First-principles data

compound  space group  case  theory  remark  result
dissociative attachment process e + CoH2Cl → H + CoHCl⁻ in the gas phase  -  -  r²SCAN-D4//ωB97X-D3(BJ)  not checked against measurements; a ground state's spin is unsure; a species has a lower, rearranged form  0 K thermochemical limit for the reaction -1.06 eV
MgSiO3 (amorphous)  -  reaction Mg-O + HF → Mg-F + H-O of one molecule with one Mg-O bond, at one 3.05 Å bond picked as typical, with the attacked Mg bonded to 5 O, and the leaving O to 2 Si at angles of 77° and 149° to the bond  r²SCAN+rVV10  not checked against measurements; a learned potential made the glass; other bonds change too; the search is unsure in glasses with a metal; counted from a lower form of the glass  reactant complex energy with respect to the isolated molecule and the empty glass -0.67 eV
an O vacancy near the interface of amorphous Al2O3 on amorphous InGaZn4O7  -  6.4 Å into the amorphous InGaZn4O7 from interface 1, at a site bonded to 1 Ga + 1 In + 2 Zn  HSE06  one site in one model; a metastable level; the glass itself may hold the carrier; not converged with the cell's size; a lower structure may be missing; this method missed its lab check  thermodynamic charge-state transition energy (+2/+1) measured from the valence band top of amorphous InGaZn4O7 2.41 eV; thermodynamic transition level (+2/+1), energy below the conduction band minimum of amorphous InGaZn4O7 0.06 eV; thermodynamic charge-state transition energy (+2/+1) measured from the valence band top of amorphous Al2O3 2.09 eV; thermodynamic transition level (+2/+1), energy below the conduction band minimum of amorphous Al2O3 3.35 eV
a-InGaZnO4 obtained at a quenching rate of 270 K ps⁻¹  -  Zn atom (bonded to 4 O; 2.97 Å from the defect) at an O vacancy (charge +2; the missing O was bonded to 1 In and 2 Ga; nearest metals Ga at 2.1 Å, In at 2.2 Å, Ga at 2.4 Å, Zn at 3.0 Å and Ga at 3.0 Å)  LAK on r²SCAN geometries  such values missed their lab check; a learned potential made the glass; includes a lasting rearrangement of the glass  C_Q (e²qQ/h) of ⁶⁷Zn 10.0 MHz
one extra H2O molecule (intact or dissociated into two OH groups) in amorphous In-Ga-Zn-O (In:Ga:Zn = 2:3:1)  -  at a site beside a void where it rests at charge 0 as two hydroxyls, with O bonded to Ga at 1.92 Å, In at 2.26 Å, and O bonded to Ga at 1.85 Å, In at 2.28 Å, Fermi level at the conduction band minimum, against water vapour  HSE06 (relaxed in HSE06)  a learned potential made the glass; not checked against measurements, and a related check on crystals missed; without dispersion; one site in one model  defect formation energy, q = 0 -1.03 eV
one Ir atom on suspended single-layer 1H-MoSe2 with a vacancy cluster of one Mo plus three nearest-neighbour Se atoms, cut from the top face  -  -  r²SCAN+rVV10  this method missed its lab check; the top is a crossing of two electronic states  relative energy of the permeation transition state (reference: isolated atom) -7.53 eV; E_f of the penetration transition state (μ_Ir = bulk Ir) 0.06 eV; transition-state energy for passing through the sheet, relative to an adatom on the pristine sheet -4.63 eV
Mo(CO)6 on dried a-SiO2, free OH density 1.4 × 10¹⁴ cm⁻², with strained, exposed Si  -  intact molecule, surface coverage 0.69 nm^-2  RPA@PBEsol//r²SCAN+rVV10  not checked against measurements; one small patch, and a learned potential made the glass; the surface is metastable, as it has a lower form  electronic adsorption energy ΔE_ads, exothermic negative -0.47 eV
bare bixbyite In2O3(111)  -  C atom (in C2H3O2; bonded to 2 O and C) of reacted acetic acid (split into C2H3O2 (on In) and H (on O)), coverage 0.56 per nm²  PBEsol ΔSCF on r²SCAN+rVV10 geometries  other products may be lower; less sure, as electrons probably drifted into a level that the hole pulls down  C 1s XPS binding energy referred to the vacuum level of the surface before adsorption and calibrated to a single measured peak 293.71 eV
zincblende zinc selenide  -  As atom occupying a Zn lattice site (As(Zn))  DD-RSH-CAM  -  closest arsenic–selenium distance, charge state 0 2.51 Å; distance of the As atom from the lattice site, charge 0 0.85 Å; closest arsenic–zinc distance, charge state -1 2.51 Å; distance of the As atom from the lattice site, charge -1 0.90 Å
bare silicon (100) with p(2×2) dimer buckling  -  one impact of a neutral 12 eV He atom, incident along the normal, on a line that passes 1.79 Å from Si at the top and 0.84 Å from Si 1.4 Å below the top, slab at 0 K  r²SCAN molecular dynamics  not checked against measurements; one trajectory, not a mean  final count N_broken of broken slab bonds 0.00
4H-silicon carbide  -  Ga atom occupying a C lattice site (Ga(C)), polytype 4H, site C_h, q = -1, N_def = 1E20 cm^-3, carrier scattering excluded  HSE06 (partly with r²SCAN force constants) + T-matrix and Boltzmann transport  the same calculation in r2SCAN missed its lab check on dopants that give free carriers; the defect's scattering is probably a little low  κ_lat perpendicular to c at 300 K 187 W/(m·K); lattice contribution to the thermal conductivity in the c direction at 300 K 168 W/(m·K)
MFM capacitor at V = 0 (film: Pca21 HfO2 (001), both electrodes: ZrN (111) with Zr termination)  -  8 cation layers, rock-salt ZrN strained to match the film, abrupt interfaces, single domain, polarization referenced to cubic fluorite  r²SCAN+rVV10  not checked against measurements  min. principal electrode strain for lattice matching to the film (tensile > 0) -6.9 %; higher principal misfit strain in the electrode fitted to the film (+ tensile, − compressive) 3.2 %
unsupported 6-cation-layer Hf0.5Zr0.5O2 (010) slab cleaved from the monoclinic P21/c phase  -  Hf/Zr in alternate layers, double-sided adsorption, 4 H2O per side, cell area 27 Å²  r²SCAN on r²SCAN+rVV10 geometries  not checked against measurements; some molecules are loosely bound and turn easily; sensitive to the arrangement of H  magnitude of the vacuum-level offset between the two faces 1.18 eV
Σ59 (7-13)[11-2] symmetric tilt grain boundary in diamond-cubic Ge  -  -  r²SCAN  -  r_void,max (void center to nearest nucleus) 2.80 Å
gaseous FeH2  -  name: iron dihydride  B2GP-PLYP-D3(BJ)//ωB97X-D3(BJ)  not checked against measurements; spin-contaminated  VEA 0.65 eV; adiabatic electron affinity E_ea 0.63 eV; vertical detachment energy of the anion 0.65 eV
orthorhombic intermetallic Y2Ni2Sn  Immm, No. 71  r2SCAN-relaxed structure, a < b < c  r²SCAN + Boltzmann transport with a constant relaxation time  this method missed its lab check on Hall coefficients for a constant mean free path; a component's sign depends on the scattering that is assumed  ordinary R_H at 295 K (H ∥ a, low-field limit, negative if electron-like) -4.16 ×10⁻¹⁰ m³/C; normal Hall coefficient at 295 K (low field along b, negative for n-type conduction) -3.49 ×10⁻¹⁰ m³/C; ordinary weak-field Hall coefficient at 295 K with the field along the c axis (negative for electron-like carriers) -0.740 ×10⁻¹⁰ m³/C; ordinary Hall effect (OHE) coefficient averaged over orientations at 295 K (weak field, negative for electrons) -2.80 ×10⁻¹⁰ m³/C
AlMe2Cl adsorbed on GaN(10-10), with one OH on each top Ga and one H on each top N  -  intact molecule, surface coverage 1.01 nm^-2  RPBE-D3//r²SCAN+rVV10  not checked against measurements; counts from the monomer, though the vapour can be largely dimers  electronic adsorption energy ΔE_ads, exothermic negative -1.60 eV
Mo(NH)Br2 adsorbed on Mo/N-terminated β-Mo2N(001)  -  -  RPBE//rev-vdW-DF2  the same calculation in rev-vdW-DF2 missed its lab check; some starts fell apart, so it may be short-lived  formation energy referenced to solid Mo and gas-phase HBr, NH3 and H2 -1.98 eV
clean Rh(111) surface  -  N atom (bonded to 3 F, and to Rh of the surface) of intact adsorbed NF3, coverage = 1.01/nm2  r²SCAN ΔSCF on r²SCAN+rVV10 geometries  its lab check passed, but had no case like this; at best metastable, as a reacted form is lower  N 1s core-level binding energy relative to E_F (calibrated against one experimental peak) 404.71 eV
In2O3 (Ia-3) with F on 4.17% of the O sites (1.9×10²¹ cm⁻³)  -  periodic array of neutral dopants, at the undoped r2SCAN lattice, no spin-orbit coupling  HSE06 on r²SCAN geometries  not checked against measurements  doping-induced shift of the lowest sublevel of the split valence band edge -0.099 eV; lowest-sublevel spectral weight of the split valence band edge E_v 35 %; energy of the second-lowest VBM-derived level in the doped crystal relative to the undoped VBM -0.020 eV; second-lowest-sublevel spectral weight of the split valence band edge E_v 60 %
(0001)-oriented wurtzite GaN between shorted (111)-oriented silver electrodes  -  8 cation planes thick, fcc Ag strained to fit the film, abrupt single-domain model, at the interface that the polarization points away from  r²SCAN+rVV10  not checked against measurements  height of the first electrode layer above the film's outermost cations 2.73 Å; interface-plane rumpling on the electrode side 0.09 Å; Q_Bader/A of the electrode's nearer half 3.08 e/nm²; ⟨q_Bader⟩ of the film's outermost N atoms -1.49 e; furthest extent of the film's nitrogen beyond its last cation layer towards the electrode 0.65 Å
β-Ga2O3 (C2/m) with Nb on 8.33% of the Ga sites (3.2×10²¹ cm⁻³)  -  periodic array of neutral dopants, site beside 6 O, at the undoped r2SCAN lattice, site symmetry m, no spin-orbit coupling  r²SCAN  the same calculation in HSE06 missed its lab check; dopant states pin the Fermi level, so the carrier count is an estimate  optical band gap widening of the undoped host with the same number of electrons in the rigid-band model 0.797 eV; optical effective mass of the undoped host in the rigid-band approximation at the same electron concentration 0.382 m0; unscreened ħω_p (undoped host, rigid bands, same electron concentration) 1.44 eV
lone Hf atom on a substrate-free pristine GaS single layer  -  -  RPBE on r²SCAN+rVV10 geometries  the same calculation in r2SCAN+rVV10 missed its lab check; may not be converged; a lower state that displaces an atom of the sheet isn't counted  binding strength at the deepest site, measured from the isolated atom (positive if bound) 2.24 eV
monoclinic Hf0.5Zr0.5O2, space group P21/c, doped with beryllium (6.25% of cation sites) and containing 3.12% compensating oxygen vacancies  -  fully relaxed, single Hf15Zr15Be2O62 SQS  HSE06 on r²SCAN+rVV10 geometries  not checked against measurements  theoretical energy band gap (counting any defect levels) 5.34 eV